Relaxed structures from a DFT study of these cases:
- a regular C-C bond with added H near the interface of SiO2 on the polar faces of 4H-SiC (model 4)
- a regular C-C bond near the interface of SiO2 on the polar faces of 4H-SiC (model 4)

They can include metastable forms and reference structures, such as a clean host or a free molecule. Learned potentials proposed many of the starting structures, and made any amorphous part.

A periodic cell (C92H9O62Si118, charge +1), relaxed in r2SCAN:
281
Lattice="11.0972 0 0 -0.4268 11.089 0 -0.2095 -0.4619 25.8273" pbc="T T T"
C 8.886 4.121 0.641
C 10.215 9.212 0.555
C 1.646 0.391 0.708
C 9.739 1.122 0.716
C 6.715 1.916 0.684
C 0.762 3.327 0.71
C 7.176 9.963 0.679
C 4.181 10.665 0.737
C 3.769 2.573 0.826
C 5.923 4.715 0.808
C 2.947 5.533 0.777
C -0.043 6.278 0.76
C 8.047 7.031 0.787
C 5.071 7.735 0.821
C 2.182 8.56 0.76
Si 6.316 0.15 1.253
Si 0.351 1.606 1.343
Si 8.453 2.371 1.296
Si 10.595 4.568 1.341
Si 1.681 6.787 1.302
Si 9.77 7.518 1.309
Si 0.806 9.746 1.311
Si 8.92 10.458 1.255
Si 3.349 0.841 1.374
Si 2.48 3.816 1.354
Si 7.628 5.304 1.372
Si 4.645 6.005 1.36
Si 6.771 8.237 1.378
Si 5.446 3.056 1.513
Si 3.842 8.97 1.51
C 6.35 0.128 3.194
C 0.364 1.597 3.233
C 8.471 2.349 3.21
C 10.603 4.557 3.235
C 1.663 6.79 3.219
C 9.765 7.523 3.217
C 0.796 9.724 3.215
C 8.912 10.46 3.18
C 3.355 0.845 3.264
C 5.478 3.059 3.348
C 2.491 3.812 3.254
C 7.625 5.293 3.262
C 4.656 6.016 3.263
C 6.776 8.255 3.264
C 3.81 8.985 3.345
Si 9.75 1.103 3.838
Si -0.053 6.29 3.846
Si 10.184 9.238 3.847
Si 7.202 9.985 3.844
Si 1.642 0.361 3.864
Si 6.78 1.832 3.882
Si 3.759 2.573 3.908
Si 0.783 3.324 3.867
Si 8.904 4.061 3.872
Si 5.926 4.798 3.909
Si 2.932 5.541 3.862
Si 8.062 7.024 3.871
Si 5.086 7.742 3.912
Si 2.076 8.497 3.881
Si 4.229 10.725 3.892
C 9.75 1.102 5.741
C -0.059 6.282 5.743
C 10.182 9.241 5.743
C 7.199 9.983 5.748
C 1.644 0.364 5.755
C 6.779 1.836 5.774
C 3.774 2.576 5.784
C 0.785 3.32 5.755
C 8.904 4.055 5.763
C 5.925 4.798 5.786
C 2.929 5.542 5.753
C 8.054 7.019 5.763
C 5.074 7.753 5.787
C 2.071 8.5 5.765
C 4.222 10.722 5.776
Si 8.054 0.608 6.4
Si 5.069 1.35 6.41
Si 2.064 2.093 6.392
Si 10.18 2.823 6.394
Si 7.204 3.562 6.407
Si 4.209 4.307 6.389
Si 1.218 5.047 6.374
Si 9.333 5.783 6.384
Si 6.347 6.522 6.408
Si 3.357 7.265 6.391
Si 0.362 8.008 6.383
Si 8.475 8.748 6.382
Si 5.499 9.485 6.403
Si 2.506 10.227 6.389
Si 10.605 10.965 6.38
C -0.064 -0.118 8.278
C 8.05 0.609 8.304
C 5.069 1.345 8.308
C 2.068 2.102 8.283
C 10.179 2.822 8.304
C 7.203 3.563 8.31
C 4.212 4.302 8.274
C 1.219 5.046 8.265
C 9.326 5.781 8.281
C 6.334 6.521 8.298
C 3.355 7.263 8.283
C 0.36 8.008 8.283
C 8.47 8.746 8.282
C 5.495 9.485 8.309
C 2.506 10.228 8.284
Si 1.65 0.379 8.891
Si 9.75 1.095 8.934
Si 6.774 1.84 8.938
Si 3.782 2.581 8.895
Si 0.788 3.333 8.914
Si 8.912 4.061 8.932
Si 5.912 4.791 8.911
Si 2.93 5.528 8.883
Si -0.061 6.271 8.887
Si 8.039 7.015 8.895
Si 5.056 7.76 8.921
Si 2.077 8.499 8.894
Si 10.175 9.251 8.895
Si 7.204 9.978 8.934
Si 4.209 10.709 8.934
C 1.654 0.391 10.766
C 9.742 1.091 10.847
C 6.774 1.842 10.843
C 3.785 2.575 10.772
C 0.785 3.341 10.818
C 8.914 4.067 10.846
C 5.904 4.784 10.804
C 2.933 5.514 10.758
C -0.058 6.27 10.767
C 8.03 7.012 10.773
C 5.052 7.76 10.827
C 2.075 8.494 10.777
C 10.178 9.255 10.781
C 7.203 9.979 10.844
C 4.205 10.702 10.848
Si 9.755 7.512 11.337
Si 3.358 0.878 11.429
Si 0.361 1.606 11.412
Si 5.462 3.057 11.439
Si 2.516 3.787 11.415
Si 7.603 5.288 11.424
Si 4.62 6.022 11.402
Si 1.66 6.749 11.359
Si 6.771 8.254 11.437
Si 0.803 9.754 11.362
Si 6.345 0.115 11.475
Si 8.482 2.345 11.482
Si 10.62 4.584 11.494
Si 3.753 8.974 11.48
Si 8.908 10.446 11.515
C 1.694 6.695 13.208
C 9.746 7.509 13.16
C 0.842 9.8 13.209
C 0.345 1.612 13.273
C 2.629 3.668 13.323
C 7.558 5.274 13.326
C 4.602 6.02 13.293
C 6.776 8.249 13.339
C 6.339 0.117 13.384
C 3.392 1.028 13.351
C 8.463 2.359 13.407
C 5.307 3.006 13.373
C 10.644 4.607 13.512
C 3.732 8.972 13.467
C 8.913 10.416 13.56
C 3.765 2.569 13.789
Si 8.097 7.02 13.836
Si 1.659 0.418 13.87
Si 5.808 4.759 13.896
Si 2.922 5.46 13.88
Si -0.001 6.478 13.948
Si 5.085 7.709 13.925
Si 1.897 8.427 13.941
Si 9.777 1.11 14.002
Si 6.738 1.85 13.967
Si 0.855 3.286 13.964
Si 8.863 4.109 14.028
Si 10.346 9.106 13.953
Si 4.173 10.756 13.968
Si 7.13 9.946 14.077
H 3.738 2.575 14.883
C 0.378 8.014 15.167
O 1.485 0.448 15.52
O 2.822 5.435 15.524
O 8.417 6.982 15.457
O 5.376 7.473 15.546
O 10.039 1.233 15.64
O 6.951 1.928 15.616
O 0.889 3.029 15.611
O 5.6 4.823 15.598
O 4.208 10.689 15.618
O 8.582 4.34 15.663
O 6.732 9.907 15.718
Si 0.461 1.548 16.168
H 0.378 8.073 16.249
Si 8.457 5.742 16.499
Si 5.594 6.228 16.538
H 5.581 3.72 16.552
Si 5.4 10.241 16.62
Si 2.864 5.522 17.126
Si 6.782 1.828 17.194
O 7.025 5.989 17.303
O 5.553 3.04 17.369
O 9.767 5.732 17.425
O 1.421 6.114 17.545
O 4.29 6.265 17.502
O 6.122 0.439 17.58
O 0.559 1.477 17.754
O 4.872 9.197 17.756
O 3.182 4.118 17.909
O 7.982 2.05 18.232
Si -0.046 6.211 18.265
Si 4.461 3.472 18.644
O -0.382 7.761 18.606
Si 0.269 0.887 19.22
O -0.548 10.392 19.16
O 3.937 2.15 19.308
Si 4.6 9.567 19.33
O 3.938 -0.343 19.512
O 5.456 4.284 19.619
O 0.051 5.222 19.561
Si 0.003 8.948 19.639
O 1.609 8.96 19.735
O 10.128 1.772 19.806
Si 8.516 1.971 19.801
O 5.995 9.962 19.978
O 1.645 1.009 20.067
Si 3.258 0.956 20.159
O 2.271 6.429 20.225
O 4.06 8.298 20.18
O 7.964 3.393 20.387
Si 2.55 7.982 20.619
O 7.938 0.764 20.714
Si 1.093 5.434 20.768
Si 6.483 3.899 20.854
O 8.295 9.302 20.94
O -0.488 8.507 21.118
Si 7.078 10.335 21.083
O 1.829 4.136 21.407
O 5.831 2.614 21.564
O 3.668 1.156 21.715
O 8.588 6.768 21.716
O 6.555 5.171 21.832
Si 9.176 8.274 21.812
O 0.405 6.17 22.031
O 2.16 8.196 22.19
Si 4.605 2.196 22.514
O 6.545 10.07 22.588
Si 7.499 6.124 22.74
O 3.841 3.558 22.929
Si 2.467 4.371 22.907
Si 1.394 7.023 23.034
O 2.616 5.951 23.305
O 6.632 7.385 23.358
O 9.185 8.566 23.416
Si 6.241 8.95 23.732
O 5.225 1.553 23.867
O 8.231 5.178 23.871
O 4.634 9.04 23.938
O 7.666 2.555 24.041
O 2.972 -0.33 24.135
O 0.966 1.422 24.104
O 10.137 3.291 24.085
O 1.516 3.892 24.089
O -0.006 10.048 24.068
O 0.327 7.461 24.168
Si 10.379 8.679 24.524
Si 8.66 3.742 24.576
Si 1.471 0.004 24.68
Si 0.476 2.845 24.693
Si 6.287 2.28 24.863
Si 3.464 9.634 24.873
O 7.035 9.467 25.048
O 5.751 3.839 25.215
O 2.447 8.338 25.193
H 9.537 0.67 25.443
H 2.775 5.08 25.515
H -0.258 5.798 25.492
H 7.799 6.568 25.523
H 3.624 2.123 25.56
H 4.801 7.278 25.556

A periodic cell (C92H9O62Si118, net moment 1 μB), relaxed in r2SCAN:
281
Lattice="11.0972 0 0 -0.4268 11.089 0 -0.2095 -0.4619 25.8273" pbc="T T T"
C 8.885 4.12 0.64
C 10.213 9.215 0.558
C 1.647 0.392 0.709
C 9.739 1.121 0.718
C 6.713 1.915 0.684
C 0.762 3.327 0.713
C 7.178 9.959 0.686
C 4.182 10.664 0.739
C 3.77 2.573 0.828
C 5.922 4.713 0.808
C 2.948 5.532 0.779
C -0.042 6.278 0.761
C 8.048 7.03 0.787
C 5.073 7.734 0.825
C 2.185 8.558 0.762
Si 6.317 0.149 1.256
Si 0.352 1.606 1.347
Si 8.452 2.37 1.297
Si 10.594 4.568 1.343
Si 1.681 6.786 1.306
Si 9.771 7.519 1.31
Si 0.807 9.746 1.311
Si 8.92 10.458 1.262
Si 3.351 0.84 1.377
Si 2.48 3.816 1.357
Si 7.629 5.303 1.371
Si 4.647 6.005 1.364
Si 6.773 8.235 1.385
Si 5.447 3.054 1.516
Si 3.844 8.969 1.514
C 6.353 0.127 3.195
C 0.366 1.597 3.234
C 8.473 2.348 3.211
C 10.605 4.557 3.236
C 1.665 6.789 3.22
C 9.767 7.524 3.217
C 0.799 9.725 3.214
C 8.915 10.461 3.183
C 3.358 0.845 3.265
C 5.48 3.058 3.349
C 2.493 3.812 3.255
C 7.627 5.293 3.261
C 4.659 6.016 3.264
C 6.779 8.255 3.266
C 3.813 8.985 3.347
Si 9.753 1.103 3.842
Si -0.051 6.291 3.848
Si 7.206 9.984 3.849
Si 1.645 0.362 3.868
Si 6.783 1.831 3.887
Si 3.762 2.572 3.913
Si 0.786 3.324 3.871
Si 8.906 4.061 3.874
Si 5.928 4.797 3.912
Si 2.935 5.541 3.867
Si 8.065 7.023 3.874
Si 5.089 7.741 3.915
Si 2.079 8.498 3.883
Si 10.187 9.239 3.85
Si 4.233 10.726 3.896
C 9.755 1.102 5.741
C -0.056 6.284 5.74
C 10.187 9.243 5.743
C 7.205 9.983 5.747
C 1.649 0.366 5.755
C 6.783 1.835 5.776
C 3.778 2.577 5.785
C 0.788 3.32 5.755
C 8.907 4.055 5.76
C 5.928 4.797 5.786
C 2.933 5.542 5.752
C 8.058 7.018 5.761
C 5.079 7.753 5.786
C 2.075 8.503 5.763
C 4.228 10.725 5.777
Si 8.06 0.608 6.406
Si 5.072 1.353 6.42
Si 2.07 2.095 6.401
Si 10.182 2.823 6.397
Si 7.207 3.561 6.412
Si 4.212 4.306 6.396
Si 1.221 5.047 6.377
Si 9.336 5.781 6.385
Si 6.351 6.521 6.411
Si 3.361 7.267 6.391
Si 0.367 8.009 6.385
Si 8.482 8.748 6.385
Si 5.505 9.486 6.406
Si 2.512 10.231 6.392
Si 10.612 10.967 6.386
C -0.052 -0.115 8.281
C 8.059 0.607 8.304
C 5.073 1.351 8.316
C 2.075 2.107 8.287
C 10.181 2.821 8.298
C 7.207 3.56 8.309
C 4.214 4.302 8.277
C 1.22 5.047 8.259
C 9.329 5.778 8.277
C 6.338 6.518 8.296
C 3.36 7.269 8.275
C 0.367 8.01 8.278
C 8.481 8.744 8.281
C 5.506 9.486 8.304
C 2.516 10.236 8.281
Si 1.664 0.386 8.903
Si 9.759 1.097 8.943
Si 6.783 1.837 8.948
Si 3.784 2.587 8.926
Si 0.788 3.334 8.919
Si 8.914 4.058 8.938
Si 5.915 4.785 8.918
Si 2.932 5.533 8.881
Si -0.059 6.271 8.885
Si 8.044 7.011 8.896
Si 5.063 7.76 8.918
Si 2.085 8.509 8.89
Si 10.187 9.253 8.899
Si 7.215 9.975 8.937
Si 4.222 10.711 8.941
C 2.931 5.528 10.739
C 1.677 0.402 10.777
C 6.789 1.833 10.843
C 3.78 2.59 10.807
C 0.776 3.343 10.8
C 8.911 4.065 10.844
C 5.904 4.773 10.805
C -0.06 6.274 10.758
C 8.036 7.005 10.768
C 5.062 7.759 10.812
C 2.084 8.515 10.765
C 10.196 9.26 10.781
C 7.222 9.97 10.84
C 4.228 10.701 10.843
C 9.759 1.09 10.85
Si 1.657 6.773 11.33
Si 9.756 7.518 11.331
Si 0.38 1.621 11.423
Si 7.597 5.279 11.431
Si 4.618 6.019 11.383
Si 6.779 8.245 11.432
Si 0.82 9.775 11.373
Si 6.37 0.106 11.484
Si 3.392 0.881 11.453
Si 8.496 2.34 11.495
Si 5.472 3.038 11.464
Si 2.482 3.819 11.469
Si 10.616 4.584 11.499
Si 3.769 8.972 11.474
Si 8.925 10.447 11.517
C 1.65 6.814 13.167
C 9.729 7.536 13.153
C 0.859 9.862 13.227
C 0.382 1.647 13.282
C 2.368 3.917 13.274
C 7.517 5.263 13.324
C 4.579 6.012 13.264
C 6.781 8.228 13.328
C 6.392 0.085 13.387
C 3.504 0.94 13.374
C 8.518 2.344 13.416
C 5.415 2.923 13.39
C 3.757 8.937 13.449
C 10.562 4.645 13.505
C 8.943 10.415 13.556
Si 2.856 5.533 13.717
Si 8.086 7 13.831
Si 1.725 0.486 13.89
Si 5.758 4.721 13.911
Si -0.035 6.495 13.897
Si 5.09 7.683 13.919
Si 1.907 8.49 13.92
Si 10.365 9.123 13.934
Si 9.827 1.11 14.008
Si 6.818 1.812 14.012
C 4.191 2.184 13.958
Si 0.805 3.367 13.956
Si 8.827 4.114 14.025
Si 4.242 10.681 13.98
Si 7.169 9.914 14.07
H 3.931 2.425 14.983
C 0.413 8.006 15.17
O 8.434 6.959 15.447
O 1.564 0.55 15.54
O 5.5 4.868 15.545
O 2.589 5.744 15.546
O 5.349 7.481 15.547
O 10.087 1.196 15.646
O 7.002 1.861 15.645
O 0.818 3.107 15.622
H 1.809 6.357 15.568
O 4.279 10.578 15.625
O 8.562 4.322 15.664
O 6.805 9.815 15.705
Si 0.484 1.604 16.18
H 0.333 8.115 16.249
Si 8.43 5.718 16.493
Si 5.573 6.189 16.504
Si 5.483 10.152 16.624
Si 6.763 1.789 17.231
Si 2.876 5.516 17.242
O 7.002 5.983 17.281
O 9.744 5.717 17.433
O 4.273 6.291 17.499
O 6.281 0.303 17.586
O 5.546 2.8 17.561
O 1.407 6.073 17.629
O 0.574 1.507 17.776
O 3.228 4.064 17.81
O 4.897 9.143 17.78
O 8.04 1.998 18.218
Si -0.097 6.2 18.298
Si 4.493 3.381 18.619
O -0.401 7.763 18.596
O 10.497 10.392 19.121
Si 0.243 0.887 19.224
Si 4.583 9.593 19.319
O 3.94 -0.285 19.455
O 3.728 2.273 19.458
O 5.39 4.296 19.635
O -0.014 5.241 19.613
Si -0.033 8.965 19.621
O 1.573 8.99 19.735
O 10.124 1.777 19.838
Si 8.504 1.964 19.784
O 5.949 9.972 20.037
O 1.59 0.919 20.127
Si 3.208 0.952 20.186
O 2.22 6.455 20.241
O 4.012 8.338 20.183
O 7.919 3.379 20.37
Si 2.51 8.013 20.623
O 7.942 0.762 20.731
Si 6.437 3.891 20.83
Si 1.051 5.455 20.799
O 8.263 9.285 20.942
O -0.514 8.507 21.1
Si 7.066 10.345 21.098
O 1.786 4.153 21.423
O 5.796 2.606 21.567
O 3.657 1.081 21.748
O 8.58 6.755 21.716
O 6.54 5.152 21.835
Si 9.158 8.266 21.807
O 0.381 6.19 22.071
O 2.136 8.217 22.201
Si 4.577 2.165 22.51
O 6.565 10.079 22.619
Si 7.487 6.105 22.732
O 3.79 3.516 22.938
Si 2.446 4.374 22.912
Si 1.394 7.037 23.053
O 2.618 5.958 23.301
O 6.632 7.377 23.358
O 9.188 8.559 23.413
Si 6.249 8.943 23.737
O 5.212 1.547 23.873
O 8.228 5.168 23.87
O 4.641 9.036 23.944
O 7.658 2.547 24.044
O 2.968 -0.346 24.14
O 1 1.439 24.108
O 10.127 3.264 24.088
O 1.482 3.933 24.102
O -0.027 10.07 24.075
O 0.337 7.482 24.194
Si 10.372 8.69 24.526
Si 8.654 3.732 24.574
Si 1.473 0.009 24.682
Si 0.474 2.849 24.697
Si 6.276 2.276 24.86
Si 3.469 9.628 24.876
O 7.044 9.447 25.058
O 5.744 3.836 25.215
O 2.461 8.326 25.198
H 9.537 0.668 25.445
H 2.777 5.08 25.517
H -0.257 5.797 25.493
H 7.798 6.57 25.523
H 3.625 2.123 25.561
H 4.806 7.278 25.56

A periodic cell (C92H9O62Si118, net moment 1 μB), relaxed in r2SCAN:
281
Lattice="11.0972 0 0 -0.4268 11.089 0 -0.2095 -0.4619 25.8273" pbc="T T T"
C 8.88 4.122 0.641
C 10.208 9.216 0.557
C 1.641 0.394 0.709
C 9.734 1.123 0.718
C 6.708 1.916 0.686
C 0.757 3.33 0.711
C 7.172 9.962 0.688
C 4.176 10.666 0.74
C 3.765 2.575 0.828
C 5.917 4.716 0.809
C 2.943 5.534 0.778
C -0.047 6.28 0.761
C 8.042 7.032 0.788
C 5.068 7.737 0.825
C 2.179 8.561 0.763
Si 6.311 0.151 1.258
Si 0.347 1.609 1.346
Si 8.447 2.373 1.298
Si 10.589 4.57 1.342
Si 1.676 6.788 1.306
Si 9.765 7.521 1.311
Si 0.801 9.748 1.312
Si 8.915 10.46 1.261
Si 3.345 0.842 1.377
Si 2.475 3.818 1.357
Si 7.624 5.305 1.373
Si 4.641 6.007 1.364
Si 6.767 8.238 1.385
Si 5.441 3.057 1.517
Si 3.838 8.971 1.514
C 6.348 0.129 3.196
C 0.362 1.6 3.234
C 8.469 2.35 3.211
C 10.6 4.559 3.236
C 1.661 6.791 3.22
C 9.762 7.526 3.218
C 0.794 9.727 3.215
C 8.91 10.462 3.184
C 3.353 0.847 3.266
C 5.475 3.06 3.349
C 2.488 3.814 3.255
C 7.623 5.295 3.262
C 4.654 6.018 3.264
C 6.775 8.257 3.267
C 3.809 8.987 3.348
Si 9.749 1.105 3.842
Si -0.055 6.293 3.849
Si 7.201 9.986 3.85
Si 1.641 0.364 3.869
Si 6.778 1.833 3.888
Si 3.758 2.575 3.913
Si 0.781 3.326 3.871
Si 8.901 4.063 3.874
Si 5.923 4.799 3.913
Si 2.93 5.543 3.867
Si 8.06 7.025 3.876
Si 5.084 7.743 3.917
Si 2.074 8.5 3.884
Si 10.183 9.24 3.851
Si 4.228 10.728 3.897
C 9.751 1.103 5.741
C -0.059 6.285 5.742
C 10.183 9.244 5.745
C 7.201 9.985 5.749
C 1.646 0.367 5.757
C 6.779 1.837 5.777
C 3.775 2.579 5.786
C 0.785 3.322 5.756
C 8.903 4.057 5.761
C 5.924 4.799 5.787
C 2.929 5.544 5.753
C 8.055 7.02 5.763
C 5.075 7.754 5.788
C 2.071 8.505 5.765
C 4.224 10.725 5.778
Si 8.056 0.609 6.406
Si 5.069 1.354 6.42
Si 2.066 2.097 6.4
Si 10.178 2.825 6.396
Si 7.203 3.564 6.413
Si 4.208 4.308 6.398
Si 1.218 5.05 6.378
Si 9.333 5.784 6.387
Si 6.347 6.522 6.414
Si 3.357 7.269 6.394
Si 0.364 8.01 6.388
Si 8.478 8.749 6.387
Si 5.501 9.487 6.408
Si 2.508 10.231 6.395
Si 10.608 10.969 6.386
C -0.055 -0.113 8.282
C 8.056 0.608 8.305
C 5.071 1.351 8.316
C 2.072 2.107 8.286
C 10.176 2.823 8.296
C 7.203 3.562 8.31
C 4.211 4.304 8.278
C 1.218 5.049 8.262
C 9.328 5.781 8.28
C 6.336 6.52 8.299
C 3.357 7.27 8.278
C 0.365 8.012 8.282
C 8.478 8.746 8.282
C 5.502 9.486 8.308
C 2.513 10.234 8.286
Si 1.661 0.386 8.902
Si 9.756 1.098 8.94
Si 6.779 1.839 8.947
Si 3.782 2.589 8.923
Si 0.783 3.335 8.914
Si 8.91 4.061 8.935
Si 5.91 4.788 8.922
Si 2.93 5.536 8.887
Si -0.059 6.273 8.891
Si 8.042 7.013 8.899
Si 5.06 7.76 8.925
Si 2.083 8.506 8.898
Si 10.184 9.254 8.901
Si 7.212 9.976 8.939
Si 4.219 10.71 8.943
C 2.93 5.532 10.742
C 1.676 0.401 10.778
C 6.785 1.836 10.843
C 3.78 2.591 10.803
C 0.772 3.343 10.797
C 8.908 4.067 10.841
C 5.901 4.777 10.808
C -0.057 6.278 10.766
C 8.036 7.009 10.77
C 5.059 7.758 10.82
C 2.082 8.508 10.774
C 10.193 9.261 10.782
C 7.219 9.973 10.842
C 4.225 10.701 10.847
C 9.755 1.093 10.852
Si 9.758 7.519 11.339
Si 3.393 0.884 11.45
Si 0.378 1.618 11.407
Si 7.596 5.284 11.428
Si 4.611 6.017 11.407
Si 1.662 6.766 11.364
Si 6.776 8.246 11.436
Si 0.82 9.768 11.373
Si 6.366 0.108 11.486
Si 8.489 2.345 11.491
Si 5.471 3.044 11.464
Si 2.487 3.827 11.455
Si 10.609 4.593 11.487
Si 3.765 8.97 11.486
Si 8.921 10.448 11.515
C 1.664 6.799 13.202
C 9.736 7.539 13.158
C 0.857 9.857 13.22
C 0.379 1.645 13.287
C 2.38 3.92 13.25
C 7.527 5.269 13.315
C 4.574 6.006 13.282
C 6.781 8.233 13.33
C 6.387 0.09 13.389
C 3.504 0.945 13.375
C 8.51 2.352 13.416
C 5.414 2.931 13.388
C 10.557 4.65 13.519
C 3.755 8.936 13.459
C 8.938 10.427 13.559
Si 0.805 3.385 13.808
Si 8.092 7.007 13.829
Si 1.733 0.466 13.861
Si 5.773 4.734 13.914
Si 2.857 5.52 13.857
Si -0.012 6.522 13.943
Si 5.09 7.675 13.93
Si 1.899 8.476 13.947
Si 10.357 9.133 13.945
Si 9.809 1.12 13.984
Si 6.807 1.819 14.015
C 4.188 2.194 13.957
Si 8.82 4.123 14.03
Si 4.24 10.676 13.981
Si 7.161 9.918 14.073
H 3.96 2.415 14.994
C 0.374 8.056 15.175
O 8.43 6.964 15.445
O 1.571 0.503 15.532
O 2.744 5.454 15.522
O 10.089 1.256 15.636
O 6.987 1.884 15.65
O 5.611 4.873 15.55
O 5.373 7.487 15.554
O 4.271 10.59 15.627
O 0.891 3.062 15.664
O 8.581 4.33 15.668
O 6.801 9.834 15.71
H 1.7 3.45 16.041
Si 0.476 1.467 16.213
H 0.347 8.116 16.256
Si 8.447 5.731 16.499
Si 5.605 6.193 16.512
Si 5.475 10.165 16.627
Si 2.894 5.556 17.123
Si 6.726 1.816 17.234
O 7.034 6.004 17.308
O 9.781 5.732 17.407
O 4.303 6.287 17.494
O 6.258 0.324 17.582
O 5.501 2.817 17.562
O 1.435 6.123 17.572
O 0.595 1.462 17.791
O 3.178 4.104 17.817
O 4.892 9.161 17.787
O 8.009 2.017 18.221
Si -0.045 6.226 18.254
Si 4.445 3.421 18.615
O -0.389 7.778 18.589
O 10.478 10.396 19.146
Si 0.229 0.88 19.266
Si 4.575 9.624 19.321
O 3.922 -0.257 19.439
O 3.687 2.3 19.455
O 5.364 4.31 19.637
O 0.032 5.254 19.568
Si -0.037 8.963 19.631
O 10.112 1.803 19.814
Si 8.485 1.983 19.784
O 1.567 9.015 19.755
O 5.935 10.028 20.037
O 1.575 0.931 20.156
Si 3.199 0.973 20.189
O 2.242 6.48 20.241
O 4.014 8.381 20.205
O 7.902 3.397 20.369
Si 2.514 8.035 20.632
O 7.96 0.776 20.743
Si 6.415 3.906 20.825
Si 1.074 5.469 20.772
O 8.242 9.283 20.94
O 10.568 8.509 21.105
Si 7.06 10.361 21.102
O 1.801 4.165 21.407
O 5.788 2.613 21.562
O 3.656 1.089 21.748
O 8.568 6.757 21.72
O 6.522 5.161 21.837
Si 9.141 8.268 21.807
O 0.384 6.192 22.044
O 2.129 8.228 22.21
Si 4.573 2.174 22.512
O 6.558 10.09 22.622
Si 7.473 6.109 22.734
O 3.786 3.522 22.944
Si 2.441 4.381 22.904
Si 1.382 7.037 23.042
O 2.608 5.963 23.3
O 6.623 7.384 23.36
O 9.175 8.568 23.412
Si 6.241 8.95 23.738
O 5.208 1.551 23.872
O 8.215 5.17 23.87
O 4.633 9.041 23.944
O 7.653 2.548 24.045
O 2.963 -0.339 24.141
O 0.988 1.438 24.107
O 10.119 3.267 24.088
O 1.472 3.932 24.088
O -0.029 10.068 24.074
O 0.321 7.476 24.183
Si 10.364 8.689 24.522
Si 8.646 3.735 24.574
Si 1.466 0.01 24.682
Si 0.467 2.852 24.694
Si 6.271 2.278 24.861
Si 3.461 9.631 24.876
O 7.036 9.454 25.059
O 5.74 3.838 25.216
O 2.449 8.332 25.198
H 9.531 0.67 25.446
H 2.771 5.082 25.515
H -0.261 5.801 25.494
H 7.793 6.572 25.524
H 3.62 2.125 25.562
H 4.8 7.28 25.56
